Calculations on Ge2O3Se (P21, #4) with PBEsol yield a ΔH_mix relative to GeO2 (P41212) and GeSe2 (P41212) of 48.68 meV per atom.